First-principles data

| crystal | space group | system | functional | remark | result |
|---|---|---|---|---|---|
| bare Cu(100) | - | N atom (bonded to 2 C and Si, and to Cu of the surface; one of 2 alike) of intact adsorbed SiMe2(NMe2)2, coverage 0.99 per nm² | RPBE ΔSCF on r²SCAN+rVV10 geometries | its lab check passed, but had no case like this; the hole is probably overscreened in this small cell | N 1s core-level binding energy (CLBE, Fermi-level reference, aligned to one measured peak) 399.66 eV |
| amorphous In-Ga-Zn oxide (In:Ga:Zn = 1:4:1) | - | Ga atom (neighbours O at 1.85, 1.88 and 1.90 Å; H at 2.07 Å; nearest metal Ga at 2.92 Å; 1.83 Å from the defect) with the most spin in its sphere at an O vacancy holding one H (charge 0; as H on metal; the missing O was bonded to 2 Ga and 1 Zn; nearest metals Ga at 1.8 Å, Ga at 1.9 Å, Zn at 2.1 Å, Zn at 3.5 Å and In at 3.7 Å) | LAK on r²SCAN geometries | not checked against measurements; a learned potential made the glass; it may ionize in a larger cell; the isotropic part lacks core polarization; this form is never the stable one in HSE06 | isotropic hyperfine coupling a<sub>iso</sub> of gallium-69 2910 MHz; ⁶⁹Ga hyperfine tensor eigenvalue closest to zero 2841 MHz; gallium-69 principal hyperfine parameter A of intermediate magnitude 2845 MHz; ⁶⁹Ga hyperfine principal value (largest in magnitude) 3046 MHz |
| ordered Ga<sub>0.5</sub>Al<sub>0.5</sub>Sb | #115 | Cl incorporated on the Sb sublattice (Cl<sub>Sb</sub>), ordered phase of the alloy | G₀W₀@r²SCAN + r²SCAN+rVV10 relaxation energies | spin-orbit coupling matters here, and is left out; a charge may not be stable; not converged with the cell's size; not checked against measurements | (0/−) defect level above the top of the valence band 1.13 eV |
| Mo(110) slab with a p(2×1) array of O adatoms in threefold-coordinated hollows (½ monolayer) | - | F atom (bonded to C) of intact adsorbed CF2, adsorption density 0.89 nm⁻² | r²SCAN+rVV10 | - | F-C bond distance 1.34 Å; height above the topmost non-hydrogen atom of the adsorbate-free surface 1.6 Å |
| Ti<sub>2</sub>N (dititanium nitride) | #136 | Cl bound to the Ti vacancy, Cl uptake from HCl with H<sub>2</sub> evolution, at a site bordered by 5 Ti and 4 N, counting the cost of creating the vacancy by moving one Ti to its elemental phase | PBEsol on rescaled r²SCAN geometries | not checked against measurements | energy of solution ΔE<sub>sol</sub> (ZPE not included) 3.88 eV; ΔE<sub>sol</sub> (with r2SCAN ZPE correction) 3.88 eV |
| corundum (aluminum oxide) | - | Nb incorporated on the Al sublattice (Nb<sub>Al</sub>), charge 0, spin 1, about C3 symmetry, nucleus: Al with 6 O at 1.84 to 1.98 Å, 3.57 Å from the atom with the most spin, mean of 3 alike | r²SCAN on HSE06 geometries | the isotropic part lacks core polarization | isotropic component of the aluminum-27 hyperfine interaction 8.74 MHz; axial part b of the aluminum-27 hyperfine interaction (A∥ = A<sub>iso</sub> + 2b) 0.70 MHz |
| HfSi | Pnma | added Hf atom, having taken the site of one Si, which it pushed off | r²SCAN + dilute-defect thermodynamics | not checked against measurements | E<sub>f</sub>,eff (low T, stoichiometric composition) 8.15 eV |
| reaction Rh(EtCp)(cod)* → Rh(cyclo[C(CHCH3)CHCHCHCH])(cod)* + H* on Rh(211) | - | cod: 1,5-cyclooctadiene | harmonic transition-state theory on rev-vdW-DF2 | this method missed its lab check on barriers; an adsorbate's ring lies on the surface, and has nearly left its metal | base-10 logarithm of the forward reaction rate constant in s⁻¹ at 200 °C 8.4; base-10 logarithm of the forward reaction rate constant in s⁻¹ at 300 °C 9.2; base-10 logarithm of the forward reaction rate constant in s⁻¹ at 400 °C 9.7 |
| a-La<sub>2</sub>Si<sub>2</sub>O<sub>7</sub> | - | reaction La-O + HCl → La-Cl + H-O of one molecule with one La-O bond, at one 2.46 Å bond picked as typical, with the attacked La bonded to 6 O, and the leaving O to 1 Si and 2 La at angles of 120° and 132° to the bond, before the molecule comes | r²SCAN+rVV10 | a learned potential made the glass | Bader charge on the attacked La atom 2.26 e; Bader charge q(O) of the leaving atom -1.54 e |
| α-beryllia | - | Rh incorporated on the Be sublattice (Rh<sub>Be</sub>), chemical potentials referenced to the elemental phases | HSE06 | a hybrid suits this metal reservoir poorly; not checked against measurements | defect formation enthalpy with the Fermi energy at midgap 8.40 eV; favored charge state for the Fermi level at the gap center 0.00 e; charge-state +3 formation energy (E<sub>F</sub> at the VB maximum) 3.72 eV; charge-state +2 formation energy (E<sub>F</sub> at the VB maximum) 3.88 eV; charge-state +1 formation energy (E<sub>F</sub> at the VB maximum) 5.33 eV; charge-state 0 formation energy (E<sub>F</sub> at the VB maximum) 8.40 eV |
| gas-phase ligand exchange between W(CH<sub>3</sub>)<sub>6</sub> and BH<sub>3</sub> to form WH(CH<sub>3</sub>)<sub>5</sub> and BH<sub>2</sub>CH<sub>3</sub> | - | - | ωB97X-D3(BJ) | - | internuclear separation of the reacting W–C bond in the first reactant 2.13 Å; first-reactant Mayer bond order for the W–C bond that undergoes reaction 1.09; W Hirshfeld charge (first reactant) 0.64 e; B–H interatomic distance for the bond undergoing reaction in the second reactant 1.20 Å; Mayer bond order (MBO) of the reactive B–H bond in the second reactant 0.98; Hirshfeld charge on B in the second reactant 0.18 e |
| adjacent carbon substituents on two sulfur sites of the same plane in free-standing monolayer 2H-WS<sub>2</sub> | - | - | r²SCAN+rVV10 | such values missed their lab check | (−/2−) defect level above the top of the valence band 2.34 eV; (−/2−) defect level below the bottom of the conduction band -0.37 eV; ε(-1/-2) vs. vacuum -3.61 eV |
| hydroxylated monoclinic HfO2(-111), with 2.3 terminal OH and 2.3 bridging OH per nm² | - | reaction O-H* + O-Ga(OH)2* → (O)2Ga(OH)* + H2O (condensation; following O-H* + GaMe3 → O-GaMe2* + CH4 and then O-GaMe2* + H2O → O-GaMe(OH)* + CH4 and then O-GaMe(OH)* + H2O → O-Ga(OH)2* + CH4; the grafted Ga is bonded to one O and one OH of the surface), 1.31 nm² cell | rev-vdW-DF2//r²SCAN+rVV10 | not checked against measurements | energy change of reaction, final state = separated products 1.96 eV; ΔE<sub>rxn</sub> (adsorbed products, before desorption) 0.93 eV; desorption energy of the gaseous product 1.03 eV |
| AlN (aluminum nitride) | - | H–Ge complex (H<sub>i</sub>–Ge<sub>Al</sub>), charge +1, spin 1/2, about Cs symmetry, nucleus: N with 4 Al at 1.89 to 1.93 Å and 1 H at 2.10 Å, 2.1 Å from the atom with the most spin | DD-PBE0 on HSE06 geometries | this charge is never the stable one | a<sub>iso</sub>(¹⁴N) 13.5 MHz; ¹⁴N anisotropic hyperfine constant b (A∥ = a + 2b) 3.78 MHz; quadrupolar coupling constant C<sub>Q</sub> for nitrogen-14 0.24 MHz; site spin magnetisation (Voronoi-cell integration) 0.068 electrons |
| aqueous-phase scission of the germanium–silicon bond in Ge(OH)F<sub>2</sub>-SiH<sub>3</sub> (a molecular model for SiGe) by HF | - | with 3 extra explicit water molecules and 1 M etchant, via an associative route other than the lowest route identified | r²SCAN-D4/SMD//B3LYP-D4 | this method missed its lab check; ωB97M-V's barriers for Ge and SiGe are far above those from measured etch rates | activation free energy at 25 °C (largest rise from the reactants or any earlier minimum) 168.7 kJ mol⁻¹ |
| MoSi<sub>2</sub> (molybdenum disilicide) | #139 | cleavage along a (001) plane doped with Ta at Mo sites, C11b structure with 2.44 Ta atoms per nm² (equivalently 1 per 4 2D primitive cells), neutral cell, separation between planes 1.33 Å apart, both cleavage faces terminated by Si | r2SCAN | - | rigid decohesion energy at an opening of 2.2 Å 4.655 J/m²; unrelaxed W<sub>sep</sub> at large separation 5.014 J/m² |
| Zn grain-boundary diffusion in the (11-24)[1-100] symmetric tilt GB of HCP Ru | - | - | r2SCAN | this method missed its lab check | activation energy for migration of the Zn–vacancy pair on Ru sites along [1-100] 1.63 eV; activation energy for migration of the Zn–vacancy pair on Ru sites along [22-4-3] 1.67 eV; energy barrier for Zn interstitial or interstitialcy migration along [1-100] 2.19 eV; energy barrier for Zn interstitial or interstitialcy migration along [22-4-3] 1.86 eV |
| amorphous Ga-Zn oxide (Ga:Zn = 2:1) | - | O atom (neighbours Ga at 1.86 Å (which has 4 O), Ga at 1.89 Å (5 O), Ga at 1.99 Å (4 O); 2.48 Å from the defect) at an O vacancy (charge +1; the missing O was bonded to 2 Ga and 1 Zn; nearest metals Ga at 1.6 Å, Zn at 1.8 Å, Ga at 3.1 Å, Zn at 3.3 Å and Ga at 3.5 Å) | HSE06 on r²SCAN geometries | a learned potential made the glass; this form is never the stable one in HSE06 | N<sub>s</sub>↑ − N<sub>s</sub>↓ in the atom's PAW sphere 0.015 electrons; p-electron spin moment of the atom within its PAW sphere 0.075 electrons |
| α-AlF<sub>3</sub>(01-12) at the hexacoordinated surface site | - | reaction Al* + 3 F* + 3 CH3SH(g) → Al vacancy + Al(SCH3)3(g) + 3 HF(g) at a top Al atom (originally bonded to 6 F), cell area 1.92 nm² | ωB97M-V//r²SCAN+rVV10 | r2SCAN+rVV10 missed its lab check on which materials etch | net reaction energy per atom removed 7.82 eV |
| amorphous gallium-zinc oxide (1:2 Ga:Zn) | - | O atom (bonded to 1 Ga and 2 Zn; 3.93 Å from the defect) at an O vacancy holding one H (charge -1; as H on metal; the missing O was bonded to 1 Ga and 3 Zn; nearest metals Ga at 1.8 Å, Zn at 2.1 Å, Zn at 2.2 Å, Zn at 2.8 Å and Zn at 3.2 Å) | r2SCAN | such values missed their lab check; a learned potential made the glass; metals trap two of the electrons, and in HSE06 such forms are almost never as stable as charge +1 | ¹⁷O C_Q 3.84 MHz; electric field gradient asymmetry parameter 0.78 |
| amorphous 5:1:6 indium-gallium-zinc oxide | - | In atom (bonded to 4 O; to 5 O without the defect; 2.42 Å from the defect) at an O vacancy holding two H (charge +2; as one H on metal and a hydroxyl; the missing O was bonded to 2 In and 1 Ga; nearest metals Ga at 1.8 Å, In at 2.3 Å, In at 2.4 Å, Zn at 3.4 Å and Zn at 3.7 Å) | r2SCAN | not checked against measurements; a learned potential made the glass; without the cell's charged background, about 0.2 eV higher per unit of positive charge; with the core hole its sign may differ | initial-state chemical shift of the In 1s binding energy from its mean in the defect-free film 0.47 eV; initial-state contribution to the In 1s binding energy shift, referenced to the same atom with no defect present 0.47 eV |
| Si(110):H with a single H on every topmost Si atom | - | reacted hexafluoroacetylacetone (enol) (turned into C5H3F6O2 (with H from the slab, on Si)), adsorption density 0.80 nm⁻² | r²SCAN on r²SCAN+rVV10 geometries | other products may be lower | vacuum-level shift upon adsorption (vs. the adsorbate-free surface) 0.47 eV |
| adsorbate-free Pt (111) facet | - | N atom (bonded to 2 C and Hf, and to Pt of the surface; one of 3 alike) of intact adsorbed HfCp(NMe2)3, adsorption density 0.94 nm⁻² | r²SCAN+rVV10 | - | N-C bond distance 1.47 Å; N-Hf bond distance 2.19 Å; adsorbate–substrate bond distance d(N–Pt) 2.14 Å; height above the topmost non-hydrogen atom of the adsorbate-free surface 2.5 Å |
| (001)-oriented polar orthorhombic Hf<sub>0.5</sub>Zr<sub>0.5</sub>O<sub>2</sub> (space group Pca2_1) between short-circuited titanium-terminated TiN(111) electrodes | - | 8 cation planes thick, ordered alloy, rock-salt TiN strained to fit the film, abrupt single-domain model, polarization counted from cubic fluorite, with Y in place of all the outermost cations and 1/2 O removed for each outermost cation at its top interface, polarized away from the top interface | PBEsol on r²SCAN+rVV10 geometries | not checked against measurements; the film became distorted at an interface | out-of-plane electric field E<sub>z</sub> inside the film (negative if antiparallel to P) -7.5 MV/cm |